Calculated properties

| compound | space group | system | method | remark | result |
|---|---|---|---|---|---|
| Co2HfSi2 | I4/mmm | - | GGA-PBEsol | - | volume 13 Å³/atom |
| rhombohedral lithium aluminum disulfide | R-3m | - | GGA-PBEsol | without LO-TO splitting | highest zone-center phonon frequency 608 cm-1 |
| rhombohedral KRhSe2 | R-3m | +1% uniaxial strain along [0001] | r2SCAN meta-GGA | - | hole mass (harmonic mean over directions) 1.259 m_e; energy relative to the unstrained cell 0.361 meV/atom; uniaxial stress, positive in tension 0.581 GPa |
| Ca4Se3 | R-3m | - | GGA-PBEsol | - | elastic constant C33 74.81 GPa; elastic constant C44 21.61 GPa; Poisson's ratio (Hill average) 0.255; longitudinal speed of sound in a polycrystal 4.608 km/s; transverse speed of sound in a polycrystal 2.643 km/s; elastic Debye temperature 288.0 K |
| monoclinic Ga6AlInAs7Sb | Cm | -1.5% uniaxial strain along [001] | HSE06 hybrid DFT | - | calculated smallest direct gap 1.123 eV |
| monoclinic manganese(II) molybdate | C2/c | on the lattice of CuMoO4 | HSE06 hybrid DFT | - | largest spin moment on one atom 4.175 μB |
| tetragonal Fe3Ir | P4/mmm | - | BEEF-vdW | - | net magnetic moment 2.3 μB/atom |
| tetragonal PdPtAuZn | I4/mmm | - | PET-OMAD-S (machine-learned potential) | - | formation energy -0.3 eV/atom |